OsAl in No. 221, Al vacancy (V_Al)
functional: r2SCAN + dilute-defect thermodynamics with r2SCAN vibrations
remark: this method missed its lab check on diffusion in compounds; uses lower magnetic states in which it wasn't relaxed
log10 of the equilibrium defect site fraction (per lattice site) at 400 °C, on-stoichiometry: -25.7
log10 c_eq (per lattice site) at 400 °C, Al-rich by 0.2 at.%: -27.5
log10 c_eq (per lattice site) at 400 °C, Os-rich by 0.2 at.%: -23.8

CaSi in No. 63, native Si interstitial (Si_i), lowest-energy non-dumbbell interstitial found, in an open site
functional: PBEsol + dilute-defect thermodynamics with r2SCAN vibrations
remark: not checked against measurements
log10 of the equilibrium defect site fraction (per lattice site) at 400 °C, on-stoichiometry: -15.8
log10 c_eq (per lattice site) at 400 °C, Ca-rich by 0.2 at.%: -24.7
log10 c_eq (per lattice site) at 400 °C, Si-rich by 0.2 at.%: -10.7

Al3Zr in I4/mmm, interstitial Zr, in an open site, not as a dumbbell, lowest such form found, D023 structure
functional: RPBE + dilute-defect thermodynamics with r2SCAN vibrations
remark: not checked against measurements
log10 of the equilibrium defect site fraction (per lattice site) at 400 °C, on-stoichiometry: -25.3
log10 c_eq (per lattice site) at 400 °C, Al-rich by 0.2 at.%: -32.5
log10 c_eq (per lattice site) at 400 °C, Zr-rich by 0.2 at.%: -19.5

Ru2Si in No. 62, Si vacancy (V_Si)
functional: RPBE + dilute-defect thermodynamics with r2SCAN vibrations
remark: the same calculation in r2SCAN missed its lab check on diffusion in compounds
log10 of the equilibrium defect site fraction (per lattice site) at 400 °C, on-stoichiometry: -17.8
log10 c_eq (per lattice site) at 400 °C, Ru-rich by 0.2 at.%: -14.9
log10 c_eq (per lattice site) at 400 °C, Si-rich by 0.2 at.%: -20.8

PdSi in Pnma, Pd on Si's site
functional: r2SCAN + dilute-defect thermodynamics with r2SCAN vibrations
remark: not checked against measurements
log10 of the equilibrium defect site fraction (per lattice site) at 400 °C, on-stoichiometry: -11.9
log10 c_eq (per lattice site) at 400 °C, Pd-rich by 0.2 at.%: -3.8
log10 c_eq (per lattice site) at 400 °C, Si-rich by 0.2 at.%: -18.7

Al3Ta in I4/mmm, Ta on Al's site, site of multiplicity 2 and symmetry 4/mmm, D022 structure
functional: r2SCAN + dilute-defect thermodynamics with r2SCAN vibrations
remark: not checked against measurements
log10 of the equilibrium defect site fraction (per lattice site) at 400 °C, on-stoichiometry: -10.1
log10 c_eq (per lattice site) at 400 °C, Al-rich by 0.2 at.%: -20.0
log10 c_eq (per lattice site) at 400 °C, Ta-rich by 0.2 at.%: -2.7

Al6Re in No. 63, Al vacancy (V_Al), special position of multiplicity 8 on a ..m mirror plane
functional: RPBE + dilute-defect thermodynamics with r2SCAN vibrations
remark: the same calculation in r2SCAN missed its lab check on diffusion in compounds
log10 of the equilibrium defect site fraction (per lattice site) at 400 °C, on-stoichiometry: -15.8
log10 c_eq (per lattice site) at 400 °C, Al-rich by 0.2 at.%: -16.8
log10 c_eq (per lattice site) at 400 °C, Re-rich by 0.2 at.%: -14.4

Al3Ti in No. 139, native Al interstitial (Al_i), Al-Al split interstitial at an Al site, axis close to ⟨001⟩, Al3Ti-type (D0_22) structure
functional: r2SCAN + dilute-defect thermodynamics with r2SCAN vibrations
remark: not checked against measurements; uses lower magnetic states in which it wasn't relaxed
log10 of the equilibrium defect site fraction (per lattice site) at 400 °C, on-stoichiometry: -16.1
log10 c_eq (per lattice site) at 400 °C, Al-rich by 0.2 at.%: -14.3
log10 c_eq (per lattice site) at 400 °C, Ti-rich by 0.2 at.%: -17.9

PtAl2 in No. 225, Pt-on-Al antisite (Pt_Al)
functional: r2SCAN + dilute-defect thermodynamics with r2SCAN vibrations
remark: not checked against measurements
log10 of the equilibrium defect site fraction (per lattice site) at 400 °C, on-stoichiometry: -19.3
log10 c_eq (per lattice site) at 400 °C, Al-rich by 0.2 at.%: -25.8
log10 c_eq (per lattice site) at 400 °C, Pt-rich by 0.2 at.%: -16.1

Cu2Al3 in P-3m1, Cu on Al's site, site of multiplicity 1 and symmetry -3m.
functional: PBEsol + dilute-defect thermodynamics with r2SCAN vibrations
remark: not checked against measurements
log10 of the equilibrium defect site fraction (per lattice site) at 400 °C, on-stoichiometry: -2.6
log10 c_eq (per lattice site) at 400 °C, Al-rich by 0.2 at.%: -2.6
log10 c_eq (per lattice site) at 400 °C, Cu-rich by 0.2 at.%: -2.5

Al3Li in Pm-3m, Al vacancy
functional: r2SCAN + dilute-defect thermodynamics with r2SCAN vibrations
remark: this method missed its lab check on diffusion in compounds
log10 of the equilibrium defect site fraction (per lattice site) at 400 °C, on-stoichiometry: -7.0
log10 c_eq (per lattice site) at 400 °C, Al-rich by 0.2 at.%: -7.0
log10 c_eq (per lattice site) at 400 °C, Li-rich by 0.2 at.%: -7.0

Cu3Al in No. 59, Al-on-Cu antisite (Al_Cu), 4-fold Wyckoff position with m.. symmetry, in the setting with a < b
functional: r2SCAN + dilute-defect thermodynamics with r2SCAN vibrations
remark: not checked against measurements
log10 of the equilibrium defect site fraction (per lattice site) at 400 °C, on-stoichiometry: -3.2
log10 c_eq (per lattice site) at 400 °C, Al-rich by 0.2 at.%: -2.8
log10 c_eq (per lattice site) at 400 °C, Cu-rich by 0.2 at.%: -3.6

ZrAl in No. 63, Al vacancy (V_Al)
functional: PBEsol + dilute-defect thermodynamics with r2SCAN vibrations
remark: the same calculation in r2SCAN missed its lab check on diffusion in compounds
log10 of the equilibrium defect site fraction (per lattice site) at 400 °C, on-stoichiometry: -15.4
log10 c_eq (per lattice site) at 400 °C, Al-rich by 0.2 at.%: -18.3
log10 c_eq (per lattice site) at 400 °C, Zr-rich by 0.2 at.%: -12.6

Al8Mo3 in No. 12, Al-on-Mo antisite (Al_Mo), multiplicity 2, point group 2/m at the site, lattice parameter β of 101 degrees
functional: RPBE + dilute-defect thermodynamics with r2SCAN vibrations
remark: not checked against measurements
log10 of the equilibrium defect site fraction (per lattice site) at 400 °C, on-stoichiometry: -20.3
log10 c_eq (per lattice site) at 400 °C, Al-rich by 0.2 at.%: -10.6
log10 c_eq (per lattice site) at 400 °C, Mo-rich by 0.2 at.%: -29.0

Ni2Si in No. 62, native Si interstitial (Si_i), Si-Si dumbbell on the Si site, approximately along ⟨201⟩
functional: RPBE + dilute-defect thermodynamics with r2SCAN vibrations
remark: not checked against measurements
log10 of the equilibrium defect site fraction (per lattice site) at 400 °C, on-stoichiometry: -28.8
log10 c_eq (per lattice site) at 400 °C, Ni-rich by 0.2 at.%: -31.4
log10 c_eq (per lattice site) at 400 °C, Si-rich by 0.2 at.%: -21.1

Ru2Al3 in No. 139, Ru-on-Al antisite (Ru_Al), site symmetry 4mm, multiplicity 4
functional: RPBE + dilute-defect thermodynamics with r2SCAN vibrations
remark: not checked against measurements; uses lower magnetic states in which it wasn't relaxed
log10 of the equilibrium defect site fraction (per lattice site) at 400 °C, on-stoichiometry: -13.7
log10 c_eq (per lattice site) at 400 °C, Al-rich by 0.2 at.%: -24.7
log10 c_eq (per lattice site) at 400 °C, Ru-rich by 0.2 at.%: -2.9

CuAl in No. 12, Al vacancy (V_Al), Wyckoff multiplicity 4, site symmetry m, lowest such form found, β = 125°
functional: RPBE + dilute-defect thermodynamics with r2SCAN vibrations
remark: the same calculation in r2SCAN missed its lab check on diffusion in compounds
log10 of the equilibrium defect site fraction (per lattice site) at 400 °C, on-stoichiometry: -9.2
log10 c_eq (per lattice site) at 400 °C, Al-rich by 0.2 at.%: -9.6
log10 c_eq (per lattice site) at 400 °C, Cu-rich by 0.2 at.%: -9.0

Al3Lu in No. 221, Al vacancy (V_Al)
functional: RPBE + dilute-defect thermodynamics with r2SCAN vibrations
remark: the same calculation in r2SCAN missed its lab check on diffusion in compounds
log10 of the equilibrium defect site fraction (per lattice site) at 400 °C, on-stoichiometry: -8.2
log10 c_eq (per lattice site) at 400 °C, Al-rich by 0.2 at.%: -9.9
log10 c_eq (per lattice site) at 400 °C, Lu-rich by 0.2 at.%: -5.8

Pd2Si in P-62m, interstitial Si, Si-Si dumbbell on Si's site, oriented about ⟨001⟩
functional: r2SCAN + dilute-defect thermodynamics with r2SCAN vibrations
remark: not checked against measurements; the vibrations may not be converged with the k-points; the crystal distorts easily, so it may depend on the cell; may be far off, as the crystal is nearly unstable; may depend on the cell's size
log10 of the equilibrium defect site fraction (per lattice site) at 400 °C, on-stoichiometry: -9.2
log10 c_eq (per lattice site) at 400 °C, Pd-rich by 0.2 at.%: -15.0
log10 c_eq (per lattice site) at 400 °C, Si-rich by 0.2 at.%: -2.5

Al2Ti in No. 65, native Ti interstitial (Ti_i), open-site interstitial, not a dumbbell, lowest such configuration found, a < b
functional: PBEsol + dilute-defect thermodynamics with r2SCAN vibrations
remark: not checked against measurements
log10 of the equilibrium defect site fraction (per lattice site) at 400 °C, on-stoichiometry: -29.7
log10 c_eq (per lattice site) at 400 °C, Al-rich by 0.2 at.%: -33.3
log10 c_eq (per lattice site) at 400 °C, Ti-rich by 0.2 at.%: -26.1

NiSi in No. 62, Si vacancy (V_Si)
functional: PBEsol + dilute-defect thermodynamics with r2SCAN vibrations
remark: the same calculation in r2SCAN missed its lab check on diffusion in compounds
log10 of the equilibrium defect site fraction (per lattice site) at 400 °C, on-stoichiometry: -12.2
log10 c_eq (per lattice site) at 400 °C, Ni-rich by 0.2 at.%: -7.0
log10 c_eq (per lattice site) at 400 °C, Si-rich by 0.2 at.%: -18.3

Al2Sc in No. 227, Sc substituting for Al and paired with an Al self-interstitial, minimum-energy arrangement from the configurations searched
functional: RPBE + dilute-defect thermodynamics with r2SCAN vibrations
remark: not checked against measurements
log10 of the equilibrium defect site fraction (per lattice site) at 400 °C, on-stoichiometry: -28.0
log10 c_eq (per lattice site) at 400 °C, Al-rich by 0.2 at.%: -32.3
log10 c_eq (per lattice site) at 400 °C, Sc-rich by 0.2 at.%: -23.6

Ni5Al3 in No. 65, native Ni interstitial (Ni_i), Ni–Ni dumbbell at Ni site, axis close to ⟨010⟩, lattice setting a < b
functional: r2SCAN + dilute-defect thermodynamics with r2SCAN vibrations
remark: not checked against measurements
log10 of the equilibrium defect site fraction (per lattice site) at 400 °C, on-stoichiometry: -25.9
log10 c_eq (per lattice site) at 400 °C, Al-rich by 0.2 at.%: -26.4
log10 c_eq (per lattice site) at 400 °C, Ni-rich by 0.2 at.%: -25.5

Mo3Si in No. 223, Si vacancy (V_Si)
functional: PBEsol + dilute-defect thermodynamics with r2SCAN vibrations
remark: the same calculation in r2SCAN missed its lab check on diffusion in compounds
log10 of the equilibrium defect site fraction (per lattice site) at 400 °C, on-stoichiometry: -22.0
log10 c_eq (per lattice site) at 400 °C, Mo-rich by 0.2 at.%: -15.1
log10 c_eq (per lattice site) at 400 °C, Si-rich by 0.2 at.%: -28.9

TiSi2 in No. 70, native Ti interstitial (Ti_i), Ti-Si dumbbell at a Si site, most stable dumbbell found, cell setting a < b < c
functional: RPBE + dilute-defect thermodynamics with r2SCAN vibrations
remark: not checked against measurements
log10 of the equilibrium defect site fraction (per lattice site) at 400 °C, on-stoichiometry: -26.6
log10 c_eq (per lattice site) at 400 °C, Si-rich by 0.2 at.%: -36.6
log10 c_eq (per lattice site) at 400 °C, Ti-rich by 0.2 at.%: -17.8

W5Si3 in I4/mcm, Si vacancy, site of multiplicity 8 and symmetry m.2m
functional: RPBE + dilute-defect thermodynamics with r2SCAN vibrations
remark: the same calculation in r2SCAN missed its lab check on diffusion in compounds
log10 of the equilibrium defect site fraction (per lattice site) at 400 °C, on-stoichiometry: -11.3
log10 c_eq (per lattice site) at 400 °C, Si-rich by 0.2 at.%: -13.4
log10 c_eq (per lattice site) at 400 °C, W-rich by 0.2 at.%: -10.5

ZrSi in No. 63, native Si interstitial (Si_i), lowest-energy non-dumbbell interstitial found, in an open site
functional: r2SCAN + dilute-defect thermodynamics with r2SCAN vibrations
remark: not checked against measurements
log10 of the equilibrium defect site fraction (per lattice site) at 400 °C, on-stoichiometry: -32.6
log10 c_eq (per lattice site) at 400 °C, Si-rich by 0.2 at.%: -22.7
log10 c_eq (per lattice site) at 400 °C, Zr-rich by 0.2 at.%: -46.7

Re2Al in No. 139, native Al interstitial (Al_i), Al–Re dumbbell centred on a Re lattice site, axis close to ⟨01-1⟩
functional: PBEsol + dilute-defect thermodynamics with r2SCAN vibrations
remark: not checked against measurements
log10 of the equilibrium defect site fraction (per lattice site) at 400 °C, on-stoichiometry: -53.6
log10 c_eq (per lattice site) at 400 °C, Al-rich by 0.2 at.%: -48.6
log10 c_eq (per lattice site) at 400 °C, Re-rich by 0.2 at.%: -58.5

Pt2Si in No. 139, Si vacancy (V_Si)
functional: PBEsol + dilute-defect thermodynamics with r2SCAN vibrations
remark: the same calculation in r2SCAN missed its lab check on diffusion in compounds
log10 of the equilibrium defect site fraction (per lattice site) at 400 °C, on-stoichiometry: -10.3
log10 c_eq (per lattice site) at 400 °C, Pt-rich by 0.2 at.%: -2.5
log10 c_eq (per lattice site) at 400 °C, Si-rich by 0.2 at.%: -21.7

Mo3Al in No. 223, Mo vacancy (V_Mo)
functional: r2SCAN + dilute-defect thermodynamics with r2SCAN vibrations
remark: this method missed its lab check on diffusion in compounds
log10 of the equilibrium defect site fraction (per lattice site) at 400 °C, on-stoichiometry: -22.9
log10 c_eq (per lattice site) at 400 °C, Al-rich by 0.2 at.%: -21.2
log10 c_eq (per lattice site) at 400 °C, Mo-rich by 0.2 at.%: -24.5

YSi in No. 63, Y vacancy (V_Y)
functional: r2SCAN + dilute-defect thermodynamics with r2SCAN vibrations
remark: this method missed its lab check on diffusion in compounds; uses lower magnetic states in which it wasn't relaxed
log10 of the equilibrium defect site fraction (per lattice site) at 400 °C, on-stoichiometry: -14.9
log10 c_eq (per lattice site) at 400 °C, Si-rich by 0.2 at.%: -6.9
log10 c_eq (per lattice site) at 400 °C, Y-rich by 0.2 at.%: -27.5

Al2Y in No. 227, Y substituting for Al and paired with an Al self-interstitial, minimum-energy arrangement from the configurations searched
functional: PBEsol + dilute-defect thermodynamics with r2SCAN vibrations
remark: not checked against measurements
log10 of the equilibrium defect site fraction (per lattice site) at 400 °C, on-stoichiometry: -30.3
log10 c_eq (per lattice site) at 400 °C, Al-rich by 0.2 at.%: -35.9
log10 c_eq (per lattice site) at 400 °C, Y-rich by 0.2 at.%: -24.6